Simulation summary

## MgSc2O (R-3m)
r²SCAN results
mean Bader basin volume (Sc): 13.8 Å³
mean Bader basin volume (Mg): 15.1 Å³
mean Bader basin volume (O): 12.3 Å³

## SnSr2Ge (P21/m)
r²SCAN results
mean Bader basin volume (Sr): 22.2 Å³
mean Bader basin volume (Sn): 43.8 Å³
mean Bader basin volume (Ge): 39.2 Å³

## SrZnS2 (Pnma)
r²SCAN results
mean Bader basin volume (Sr): 19.3 Å³
mean Bader basin volume (Zn): 13.8 Å³
mean Bader basin volume (S): 30.9 Å³

## TaBaKO4 (I4mm)
r²SCAN results
mean Bader basin volume (K): 17.9 Å³
mean Bader basin volume (Ba): 24.1 Å³
mean Bader basin volume (Ta): 9.0 Å³
mean Bader basin volume (O): 14.5 Å³